Computed values

half-Heusler LiCdN in F-43m | PBEsol | formation energy -0.03 eV/atom
Zr2N2S in P-3m1 | PBEsol (remark: without LO-TO splitting) | highest zone-center phonon frequency 593 cm-1
MgZn2S3 in I-4m2 | PBEsol | mean electron effective mass 0.19 m_e
NaInSe2 in R-3m | TASK | hole mass (harmonic mean over directions) 0.654 m_e